{"formula": "α-cristobalite SiO2(101) slab bearing 4.9 single silanols (≡Si-OH) per square nanometer of surface", "case": "loss peak (mostly the O-H stretch of weakly hydrogen-bonded OH bonded to Si; the lower in wavenumber of 2 such) in the infrared difference spectrum (after less before, reacting groups only, field normal to the surface, 20 cm-1 line width) of the step O-H* + HfI4 → O-HfI3* + HI, A_cell = 1.6 nm²", "xc": "r2SCAN+rVV10", "remark": "such values missed their lab check in r2SCAN+rVV10; the product may have lower forms", "harmonic frequency ω [cm⁻¹]": 3692}